First-principles data

Formula	Space group	System	Theory	Result
tetragonal In2Al3PAs4	No. 119	at 6 GPa	DFT (r2SCAN)	lowest zone-center optical phonon frequency (negative if imaginary) 46.26 cm-1; average high-frequency dielectric constant 8.866; long-wavelength index of refraction (isotropic average) 2.978
tetragonal Ti3Pt4	No. 139	+1.6% uniaxial strain along [100], other dimensions held	MEAM (force field)	lowest zone-center optical phonon frequency (negative if imaginary) 81.35 cm-1
Ga6P5Sb	P3m1	-	GFN1-xTB (tight binding)	lowest zone-center optical phonon frequency (negative if imaginary) 28.93 cm-1
cubic Pd3In	No. 221	+1.6% uniaxial strain along [110]	DFT (r2SCAN)	lowest zone-center optical phonon frequency (negative if imaginary) 110.6 cm-1